Simulation summary

Q: What does PET-OMat-S (machine-learned potential) give for MgSc2Pd3 in P4/mmm (+1.2% uniaxial strain along [110])?
A: The strain-induced change in total energy is 0.769 meV atom⁻¹ and the uniaxial stress σ (positive in tension) is 1.159 GPa.

Q: What does SevenNet-l3i5 (machine-learned potential) give for fluorite-type PtAl2 in Fm-3m (uniaxial [111] strain of +2.4%)?
A: The strain-induced change in total energy is 1.360 meV atom⁻¹ and the uniaxial stress σ (positive in tension) is 0.992 GPa.

Task: estimate the DFT-LDA result for hexagonal CdSe (uniaxial [11-20] strain of -0.75%).
Answer: strain-induced change in total energy 0.222 meV atom⁻¹ and uniaxial stress σ (positive in tension) -0.344 GPa

Task: estimate the GFN1-xTB (tight binding) result for cubic AlB3N4 in P-43m (uniaxial [111] strain of +1.5%).
Answer: strain-induced change in total energy 2.539 meV atom⁻¹ and uniaxial stress σ (positive in tension) 7.421 GPa